Q: What does an independent-particle absorption spectrum (r2SCAN, shifted to HSE06's gap) give for chalcopyrite BeGeP2?
A: The computed optical absorption edge minus bandgap is 1.27 eV.